[the study of a defect (r2SCAN+rVV10, along one configuration coordinate)] LiAl2AsS2 (space group I-4m2), P atom occupying a S lattice site (PS): acceptor-related photoluminescence bandwidth (room temperature) = 0.40 eV, total Huang-Rhys (HR) factor of the defect centre = 11.0
[the study of a defect (r2SCAN, along one configuration coordinate)] Li2CuPS4 (space group I-4), Ni on Cu's site: acceptor-related photoluminescence bandwidth (room temperature) = 0.32 eV, total Huang-Rhys (HR) factor of the defect centre = 7.1
[the study of a defect (r2SCAN+rVV10, along one configuration coordinate)] Ag3ScSb2S6 (space group R3), Pd atom occupying an Ag lattice site (PdAg): acceptor-related photoluminescence bandwidth (room temperature) = 0.22 eV
[the study of a defect (r2SCAN, along one configuration coordinate)] MgZn2Te2Se (space group P3m1), Sb on Te's site: acceptor-related photoluminescence bandwidth (room temperature) = 0.30 eV, total Huang-Rhys (HR) factor of the defect centre = 14.1
[the study of a defect (r2SCAN, along one configuration coordinate)] B1 barium selenide, K atom occupying a Ba lattice site (KBa): acceptor-related photoluminescence bandwidth (room temperature) = 0.34 eV, total Huang-Rhys (HR) factor of the defect centre = 24.7
[the study of a defect (r2SCAN+rVV10, along one configuration coordinate)] YSnI5 (space group C2/m), In atom occupying a Sn lattice site (InSn): acceptor-related photoluminescence bandwidth (room temperature) = 0.40 eV, total Huang-Rhys (HR) factor of the defect centre = 42.1
[the study of a defect (r2SCAN+rVV10, along one configuration coordinate)] CdBe3Se4 (space group Pna21), As on Se's site: acceptor-related photoluminescence bandwidth (room temperature) = 0.34 eV, total Huang-Rhys (HR) factor of the defect centre = 9.2
[the study of a defect (r2SCAN, along one configuration coordinate)] CuMg8Zn6AlSe16 (space group I-42m), Li atom occupying a Mg lattice site (LiMg): acceptor-related photoluminescence bandwidth (room temperature) = 0.26 eV, total Huang-Rhys (HR) factor of the defect centre = 6.8
[the study of a defect (r2SCAN, along one configuration coordinate)] SrMgPI (space group P3m1), Rb atom occupying a Sr lattice site (RbSr): acceptor-related photoluminescence bandwidth (room temperature) = 0.38 eV, total Huang-Rhys (HR) factor of the defect centre = 16.5
[the study of a defect (r2SCAN, along one configuration coordinate)] LiCuMgSiS4 (space group I-4), Ni atom occupying a Cu lattice site (NiCu): acceptor-related photoluminescence bandwidth (room temperature) = 0.33 eV, total Huang-Rhys (HR) factor of the defect centre = 6.9
[the study of a defect (r2SCAN, along one configuration coordinate)] MgBeSe2 (space group Pna21), As atom occupying a Se lattice site (AsSe): acceptor-related photoluminescence bandwidth (room temperature) = 0.42 eV, total Huang-Rhys (HR) factor of the defect centre = 12.3
[the study of a defect (r2SCAN, along one configuration coordinate)] orthorhombic lithium magnesium nitride, C atom occupying a N lattice site (CN): acceptor-related photoluminescence bandwidth (room temperature) = 0.51 eV, total Huang-Rhys (HR) factor of the defect centre = 8.7
[the study of a defect (r2SCAN+rVV10, along one configuration coordinate)] magnesium telluride (space group F-43m), Sb atom occupying a Te lattice site (SbTe): acceptor-related photoluminescence bandwidth (room temperature) = 0.37 eV, total Huang-Rhys (HR) factor of the defect centre = 15.4
[the study of a defect (r2SCAN, along one configuration coordinate)] ordered Cu3Ta0.2Nb0.8S4 (space group P-42m), Zr atom occupying a Nb lattice site (ZrNb): acceptor-related photoluminescence bandwidth (room temperature) = 0.07 eV
[the study of a defect (r2SCAN, along one configuration coordinate)] ordered BeSe0.75S0.25 (space group P-43m), As atom occupying a Se lattice site (AsSe): acceptor-related photoluminescence bandwidth (room temperature) = 0.40 eV, total Huang-Rhys (HR) factor of the defect centre = 6.5
[r2SCAN+rVV10] RbCaAs (space group P4/nmm), Ge atom occupying an As lattice site (GeAs): acceptor-related photoluminescence bandwidth (room temperature) = 0.30 eV, total Huang-Rhys (HR) factor of the defect centre = 11.4